* cubic Ca6 F1 N1 Sn2 (space group Fm-3m), temperature: 300, grain: 20: r²SCAN lattice thermal conductivity in its best direction at 300 K by the Boltzmann equation in r2SCAN 3.48 W/(m K), mean lattice thermal conductivity with one isotope of each element at 300 K by the Boltzmann equation in r2SCAN 3.54 W/(m K), share of the heat-carrying phonons' scattering that is by four-phonon collisions at 300 K by the Boltzmann equation in r2SCAN 15.5 %, free path beyond which half of the heat is carried at 300 K by the Boltzmann equation in r2SCAN 18.2 nm, lattice thermal conductivity along a at 300 K by the Boltzmann equation in r2SCAN 3.48 W/(m K), lattice thermal conductivity along b at 300 K by the Boltzmann equation in r2SCAN 3.48 W/(m K)
* rhombohedral Au1 O2 Sc1 (space group R-3m): r²SCAN lattice thermal conductivity in its best direction at 300 K by the Boltzmann equation in r2SCAN 20.49 W/(m K), rise in the lattice thermal conductivity in r2SCAN at 300 K with one isotope of each element 0.04 %
* monoclinic Cd1 Mg2 S3 (space group Cc): r2SCAN+rVV10 lattice thermal conductivity in its best direction at 300 K by the Boltzmann equation in r2SCAN 8.28 W/(m K)
* trigonal In1 Si1 Te3 (space group P-31m): r2SCAN+rVV10 lattice thermal conductivity in its best direction at 300 K by the Boltzmann equation in r2SCAN 2.48 W/(m K)
* cubic Ge1 Hf3 O8 (space group P-43m): r²SCAN lattice thermal conductivity in its best direction at 300 K by the Boltzmann equation in r2SCAN 6.83 W/(m K)
* monoclinic Nd2 O11 Te4 (space group C2/c): r²SCAN lattice thermal conductivity in its best direction at 300 K by the Boltzmann equation in r2SCAN 2.93 W/(m K)
* cubic H1 Li1 (space group Fm-3m): r²SCAN lattice thermal conductivity in its best direction at 300 K by the Boltzmann equation in r2SCAN 22.56 W/(m K), rise in the lattice thermal conductivity in r2SCAN at 300 K with one isotope of each element 19.4 %
* tetragonal Be1 Te4 Zn3 (space group I-42m), temperature: 300: r2SCAN+rVV10 lattice thermal conductivity in its best direction at 300 K by the Boltzmann equation in r2SCAN 16.10 W/(m K), mean lattice thermal conductivity with one isotope of each element at 300 K by the Boltzmann equation in r2SCAN 16.44 W/(m K), share of the heat-carrying phonons' scattering that is by four-phonon collisions at 300 K by the Boltzmann equation in r2SCAN 14.6 %, free path beyond which half of the heat is carried at 300 K by the Boltzmann equation in r2SCAN 341.9 nm, lattice thermal conductivity along a at 300 K by the Boltzmann equation in r2SCAN 16.10 W/(m K), lattice thermal conductivity along b at 300 K by the Boltzmann equation in r2SCAN 16.10 W/(m K)
* ZnTe (space group F-43m): r²SCAN lattice thermal conductivity in its best direction at 300 K by the Boltzmann equation in r2SCAN 19.22 W/(m K)
* rhombohedral In2 Mg1 N2 (space group R-3m): r²SCAN lattice thermal conductivity in its best direction at 300 K by the Boltzmann equation in r2SCAN 9.87 W/(m K), rise in the lattice thermal conductivity in r2SCAN at 300 K with one isotope of each element 0.27 %
* monoclinic Na3 Nb1 O4 (space group C2/m): r²SCAN lattice thermal conductivity in its best direction at 300 K by the Boltzmann equation in r2SCAN 2.27 W/(m K)
* tetragonal Ge1 Mg1 Rb2 Te4 (space group I-42m): r2SCAN+rVV10 lattice thermal conductivity in its best direction at 300 K by the Boltzmann equation in r2SCAN 1.70 W/(m K)
* orthorhombic Ba3 Ce1 Te7 (space group Imm2): r2SCAN+rVV10 lattice thermal conductivity in its best direction at 300 K by the Boltzmann equation in r2SCAN 0.74 W/(m K)
* tetragonal Ag1 As1 Ga2 Se2 (space group I-4m2): r2SCAN+rVV10 lattice thermal conductivity in its best direction at 300 K by the Boltzmann equation in r2SCAN 2.19 W/(m K)
* ecandrewsite (ZnTiO₃): r²SCAN lattice thermal conductivity in its best direction at 300 K by the Boltzmann equation in r2SCAN 6.45 W/(m K)
* CdGa4Sb4S (space group R3m): r2SCAN+rVV10 lattice thermal conductivity in its best direction at 300 K by the Boltzmann equation in r2SCAN 14.33 W/(m K)